Simulation summary

We ran HSE on the oxygen-vacancy–nitrogen complex near the interface of a-SiO2-capped β-Ga2O3(-201) (1.0 Å into the β-Ga2O3 from interface 1) (remark: one site in one model; shallow levels aren't counted; the passivant doesn't stay bonded at the defect; includes a wider rearrangement of the stack; a more oxidized form may be more stable) and found that its most stable charge state q with Fermi level at the valence-band maximum of β-Ga2O3 is 5 e and its favored defect charge state with the Fermi level at EC of β-Ga2O3 is -1 e.